{"compound": "clean W(110) compared with amorphous SiO2 with an OH density of 4.1 nm⁻²", "system": "initial uptake of bis(cyclopentadienyl)ruthenium with no inhibitor, 10 Pa precursor partial pressure", "method": "transition-state theory on r2SCAN+rVV10 (no better than guessing on published processes)", "remark": "this method missed its lab check on sticking probabilities; first steps on ideal surfaces, not a film's selectivity; one patch of a glass that a learned potential made; the slab has a lower form; this approach missed its lab check on selectivity; uptake on W(110) may be too high", "log10[uptake rate on W(110) / uptake rate on SiO2] at 150 °C": 18.2, "log10[uptake rate on W(110) / uptake rate on SiO2] at 250 °C": 14.6, "log10[uptake rate on W(110) / uptake rate on SiO2] at 350 °C": 12.2}